When interstitial H in a-InGaZnO<sub>4</sub> cooled at a rate of 270 K ps⁻¹ (charge state -1, H bonded to Zn (1.80 Å) and In (1.83 Å), closest O 2.79 Å away from H) is calculated with r²SCAN (remark: a learned potential made the glass; this method's wavenumbers just missed their lab check), the top harmonic frequency among the H vibrations is 1533 cm-1 and the QTAIM charge of H is -0.43 e.
When a substitutional H on an O site in amorphous gallium zinc oxide (Ga/Zn = 1/1) (two H–Zn bonds (1.61 Å, 1.63 Å), first O neighbour of H at 2.68 Å, defect in the +1 charge state) is calculated with r²SCAN (remark: a learned potential made the glass; this method's wavenumbers just missed their lab check), the top harmonic frequency among the H vibrations is 1997 cm-1 and the QTAIM charge of H is -0.44 e.